Simulation summary

monoclinic ordered NiAl1.5In1.5 (space group P2/m) by revTPSS (remark: doubtful: it includes the strain energy of another functional's geometry) -> excess enthalpy over a mechanical mixture of R-3m NiAl3 and R-3m NiIn3 105.3 meV per atom
vacancy-ordered double perovskite Rb2SnBr6 (111) surface (space group Fm-3m), d_slab = 6.4 Å by PET-OMAD-S (machine-learned potential) -> surface formation energy 0.05 J m⁻²
L11 PtCo (11-20) surface (space group R-3m), d_slab = 4.1 Å by DFT-PBEsol -> mean density of states in a window of roughly ±0.2 eV centred on EF 1.630 states/eV per atom, spin polarization ratio near the Fermi energy -69.79 %, largest atomic spin magnetic moment 2.050 Bohr magnetons
pyrite-type NiS2 (001) surface (space group Pa-3), d_slab = 5.5 Å by DFT-PBE (remark: doubtful) -> mean density of states in a window of roughly ±0.2 eV centred on EF 0.476 states/eV per atom
trigonal C5Si7 (space group P3m1) by AM05 -> mean density of states in a window of roughly ±0.4 eV centred on EF 0.181 states/eV per atom
orthorhombic PtPdGeSi (space group Pmc21) by DFT-PBEsol -> unit cell dimension a 3.579 Å, cell length b 6.086 Å, unit-cell edge length c 5.629 Å, ρ_calc 10.89 g/cc, average nearest-neighbor distance ⟨dNN⟩ 2.458 Å, minimum distance between any two atoms 2.432 Å
HfTa2Nb2C5 (space group Imm2) by LAK -> theoretical E_gap 0.00 eV
orthorhombic Sb2Te3 (space group Pnma), two-dimensional crystal, 2 layers thick by r2SCAN+D3(BJ) -> electron affinity (EA) 4.04 eV
rhombohedral LaCe2Ir9 (space group R3m) by DFT (r2SCAN) -> volume per atom 18.1 Å³/atom
W3TaMo2B2P2 (space group Pm) by TPSS -> theoretical E_gap 0.00 eV
AgTaO3 (space group R-3c) by DFT-PBEsol -> formation energy -2.05 eV/atom
δ-WN (space group P-6m2), neutral C interstitial defect (C(i)), supercell of 36 atoms, under tungsten-rich conditions by MACE-MPA-0 (machine-learned potential) -> formation enthalpy 4.70 eV
hcp Ag (space group P63/mmc), (0001) surface, 18.8 Å film by RPBE (remark: doubtful: it includes the strain energy of another functional's geometry) -> surface formation energy 0.55 J m⁻²; vs observed: Ag (Fm-3m): mean surface energy = 1.12 J/m² (solid at melting point)
Be2Zn3SeSTe3 (space group Pm) by PET-MAD-S 1.6 (machine-learned potential) -> volume per atom 23.2 Å³/atom
Hf3TaSe7Te (space group P3m1), neutral Se vacancy (site 1 of 7), 36-atom cell by PBE+D3(BJ) -> mean density of states in a window of roughly ±0.4 eV centred on EF 0.408 states/eV per atom
TiN, (110)-oriented film, ~8 Å thick, outermost Ti replaced by Zr by PBE+rVV10L -> mean density of states in a window of roughly ±0.2 eV centred on EF 0.560 states/eV per atom
rhombohedral InGaAsSb (space group R3m) by DFT-PBE -> formation energy -0.22 eV/atom
monoclinic ordered InSe0.5S0.5 (space group P21/m), two-dimensional crystal, 2 layers thick by PBEsol+D3 -> electron affinity (EA) 4.05 eV
α-PbF2 (space group Pnma), (010) surface, 5.8 Å film by DFT-PBEsol -> electron affinity (EA) 1.79 eV
rhombohedral GaInO3 (space group R-3) by DFT-PBEsol -> formation energy -1.79 eV/atom
D019 YAl3 by DFT-PBEsol -> unit cell dimension a 6.224 Å, unit-cell edge length c 4.579 Å; vs observed: a = 6.276, c = 4.582 Å (Ni3Sn type, single crystal, X-ray diffraction)
ScVNO (space group R3m), (11-20) surface, 7.5 Å film by DFT-PBE (remark: doubtful: it includes the strain energy of another functional's geometry) -> surface formation energy 2.13 J m⁻²
rhombohedral Ag4Al (space group R-3m) by DFT (r2SCAN) -> unit cell dimension a 2.910 Å, unit-cell edge length c 34.60 Å
trigonal ordered Sn0.5Ge0.25Si0.25 (space group P3m1), neutral H interstitial defect (H(i)), biaxially strained by -0.75% in the (0001) plane, supercell of 36 atoms, pure-element chemical potentials by DFT-PBE (remark: doubtful) -> formation enthalpy 1.07 eV
cubic CuInAl (110) surface (space group F-43m), d_slab = 10.8 Å by DFT (LDA) (remark: doubtful) -> mean density of states in a window of roughly ±0.2 eV centred on EF 0.339 states/eV per atom
α-quartz SiO2 (0001) surface, d_slab = 9.1 Å by DFT (LDA) (remark: doubtful: it includes the strain energy of another functional's geometry) -> surface formation energy 2.59 J m⁻²; vs observed: SiO2 (quartz, P3121): mean surface energy = 0.78 J/m² (powder)
zinc-blende HgSe (110) surface (space group F-43m), d_slab = 15.5 Å by DFT-PBEsol (remark: doubtful: it includes the strain energy of another functional's geometry) -> surface formation energy 0.21 J m⁻²
hexagonal CsCaBr3 (10-10) surface (space group P63/mmc), d_slab = 20.0 Å by r2SCAN+D3(BJ) (remark: doubtful: it includes the strain energy of another functional's geometry) -> surface formation energy 0.14 J m⁻²
rhombohedral GeSb2Se2Te2 (space group R3m), two-dimensional crystal, 1-layer slab by hybrid DFT (HSE06) (remark: doubtful) -> VBM depth below vacuum 4.89 eV
monoclinic AsPTe3 (space group C2/m), two-dimensional crystal, 2 layers thick by DFT (r2SCAN) -> electron affinity (EA) 4.11 eV
tetragonal ordered Ta0.5Nb0.5Ru (space group P4/mmm), (001) biaxial strain, ε∥ = -0.8% by DFT-PBEsol -> mean density of states in a window of roughly ±0.4 eV centred on EF 0.816 states/eV per atom
trigonal WRuSi (space group P31m), As substituting for Si (AsSi) (3-fold site), 1 in every 9 substituted by DFT-PBE (remark: doubtful: it includes the strain energy of another functional's geometry) -> substitution energy 1.05 eV